compound; space group; system; functional; remark; result
a-In–Ga–Zn–O with cation ratio In:Ga:Zn = 4:2:3; -; "In atom (bonded to 5 O; to 6 O without the defect; 2.13 Å from the defect) at an O vacancy holding one H (charge -1; as H on metal; the missing O was bonded to 1 In, 1 Ga and 2 Zn; nearest metals In at 1.4 Å, In at 2.1 Å, In at 2.1 Å, Zn at 3.0 Å and Ga at 3.4 Å)"; r2SCAN; "not checked against measurements; a learned potential made the glass; metals trap two of the electrons, and in HSE06 such forms are almost never as stable as charge +1; without the cell's charged background, about 0.2 eV higher per unit of positive charge; with the core hole its sign may differ"; "In 1s XPS binding energy shift (initial-state approximation) referenced to the mean of all In sites in the defect-free film 0.33 eV; initial-state ΔBE(In 1s) vs. the same atom without the defect 0.40 eV"
5-layer stack of MoS2 in AbA BcB CaC AbA BaB stacking; -; sites lettered from the bottom, anions in capitals; optB86b-vdW; not checked against measurements; "mean on-site electrostatic potential of layer 2 with respect to that of layer 1 (layers labeled from the bottom) -50.5 mV; mean on-site electrostatic potential of layer 3 with respect to that of layer 2 (layers labeled from the bottom) -59.6 mV; mean on-site electrostatic potential of layer 4 with respect to that of layer 3 (layers labeled from the bottom) -59.8 mV; mean on-site electrostatic potential of layer 5 with respect to that of layer 4 (layers labeled from the bottom) -9.2 mV"
splitting of surface-bound BBr into adsorbed boron and bromine atoms on Mo(110); -; -; rev-vdW-DF2; this method missed its lab check; energy barrier for the surface reaction from the adsorbed initial state 0.07 eV
HfO2; Pca21; Si_Hf, in its lowest form at each charge; r2SCAN; "the supercell may bias an open shell's anisotropy; not checked against measurements"; "lowest principal elastic dipole moment at charge -1 and EF = Ev (positive sign: defect expands the lattice) 2.3 eV; second-largest principal value of the elastic dipole tensor Pij at q = -1 with the Fermi level at the valence band edge (positive sign for expansion) 4.1 eV; most positive principal value of the elastic dipole tensor for charge state -1, Fermi level pinned at the VBM (positive for an expansive defect) 6.6 eV"
bare TiN(100) surface; -; "reaction RuO4 → RuO3* + O* at a full inhibitor layer of acetylacetone (enol) (bound by Hacac → C5H7O2* + ½ H2; 3.4 per nm²), 1.78 nm² cell"; r2SCAN+rVV10; "not checked against measurements; from a constrained structure, not a true saddle; the top may be a constrained point on the way into the layer"; "ΔE‡ relative to the separated reactants -0.87 eV; ΔE‡ shift of the TS level by the inhibitor (inhibited − uninhibited, best site on each) 6.11 eV"
TaAs; I41md; unsupported Ø 1.01 nm nanowire with [100] axial orientation, made, 16 atoms per repeat, as Ta8As8, 300 K, current along the wire; r2SCAN; "not checked against measurements; partly reconstructed from the ideal cut"; "G_ball 2.62 G₀; specific ballistic conductance Gb/A 0.252 ×10¹⁵ S/m²; ballistic conductance per unit area relative to bulk 6.17; bulk-normalized conductivity (CRTA, same τ as bulk) 2.88"
AlCl3 adsorbed on the Al-terminated Al3Ti(110) surface; -; -; r2SCAN+rVV10//rev-vdW-DF2; the same calculation in rev-vdW-DF2 missed its lab check on binding energies; "adsorption Gibbs free energy ΔG_ads(T, p) at T = 200 °C and p = 10 Pa, harmonic approximation -0.89 eV; adsorption Gibbs free energy ΔG_ads(T, p) at T = 300 °C and p = 10 Pa, harmonic approximation -0.65 eV; adsorption Gibbs free energy ΔG_ads(T, p) at T = 400 °C and p = 10 Pa, harmonic approximation -0.40 eV"
GaN (wurtzite), Zn content 8.33% and Si content 8.33% of cation sites; -; stress-free, one quasi-random Ga40Zn4Si4N48 cell, single domain; r2SCAN+rVV10; not checked against measurements; "elastic constant C11 360 GPa; elastic constant C12 136 GPa; elastic constant C13 100 GPa; elastic constant C33 395 GPa; elastic constant C44 95 GPa"
amorphous In-Ga-Zn oxide (In:Ga:Zn = 1:3:2); -; "O atom (bonded to 1 In and 2 Ga; 3.97 Å from the defect) at an O vacancy holding two H (charge +2; as one H on metal and a hydroxyl; the missing O was bonded to 1 Ga and 3 Zn; nearest metals Ga at 1.7 Å, Zn at 2.1 Å, Zn at 2.2 Å, Zn at 2.7 Å and Ga at 3.0 Å)"; r2SCAN; "such values missed their lab check; a learned potential made the glass; includes a lasting rearrangement of the glass"; "¹⁷O quadrupole coupling constant (C_Q) 5.75 MHz; EFG tensor asymmetry 0.33"
a-In–Ga–Zn–O with cation ratio In:Ga:Zn = 1:4:1; -; "O atom (bonded to 1 In and 2 Ga; 3.01 Å from the defect) at an O vacancy holding one H (charge -1; as H on metal; the missing O was bonded to 1 In and 2 Ga; nearest metals Ga at 1.4 Å, In at 1.9 Å, Ga at 2.1 Å, In at 3.4 Å and Ga at 3.5 Å)"; LAK on r2SCAN geometries; "such values missed their lab check; a learned potential made the glass; metals trap two of the electrons, and in HSE06 such forms are almost never as stable as charge +1"; ¹⁷O quadrupole coupling constant (C_Q) 4.03 MHz
(10-10)-oriented 180° domain wall in Al0.574Sc0.213Y0.213N with the wurtzite structure; -; the zigzag inversion boundary IDB*, one random arrangement of 216 sites; PBEsol on r2SCAN+rVV10 geometries; not checked against measurements; "γDW 162 mJ/m²; average barrier to domain-wall displacement by one step with the wall constrained to stay planar 212 mJ/m²"
interstitial H atom in the vicinity of the a-HfO2/a-InGaZnO4 interface; -; 1.8 Å into the amorphous HfO2 from interface 1, bonded to 1 O at charge +1, bonded to 1 In + 1 Zn at charge -1; HISS; "one site in one model; one charge is only metastable; its depth differs with its charge; the same calculation in HSE06 missed its lab check"; thermodynamic charge-state transition energy (+1/-1) measured from the valence band top of amorphous InGaZnO4 4.60 eV